## W₃Co₂Al₃ (P-62m, no. 189), in the Ti₃Co₂Al₃ lattice
PBEsol+SOC results
density of states N(E) averaged over approximately EF ± 0.2 eV: 0.795 states/eV per atom